hexagonal lanthanum oxide, defect pair of N incorporated on the O sublattice and a La monovacancy, charge state +1, 4-fold coordinated O site, C1 symmetry by PBEsol at r²SCAN's lattice => mean N–O distance (defect N to 2 O neighbours) 1.367 Å
C-type yttrium oxide, defect pair of Al incorporated on the Y sublattice and N incorporated on the O sublattice, defect charge +4, C1 point symmetry by RPBE at r²SCAN's lattice => mean N–O distance (defect N to 2 O neighbours) 1.366 Å, mean Al–O distance (defect Al to 3 O neighbours) 1.759 Å
hafnium oxide (Pca21, #29), defect pair of La incorporated on the Hf sublattice and N incorporated on the O sublattice, charge state +2, 3-fold coordinated O site, C1 symmetry by RPBE at r²SCAN's lattice => mean N–O distance (defect N to 2 O neighbours) 1.472 Å